{"compound": "amorphous InGaZnO4", "system": "Ga atom (bonded to 4 O; 3.99 Å from the defect) at an O vacancy holding one H (charge +1; as H on metal; the missing O was bonded to 1 In, 1 Ga and 1 Zn; nearest metals Ga at 1.8 Å, Zn at 2.1 Å, In at 2.4 Å, Zn at 3.0 Å and Ga at 3.5 Å)", "method": "DFT (r2SCAN)", "remark": "such values missed their lab check; a learned potential made the glass; includes a lasting rearrangement of the glass; the sign means little, as η is near 1", "⁷¹Ga C_Q [MHz]": -6.0, "EFG asymmetry parameter η": 0.91}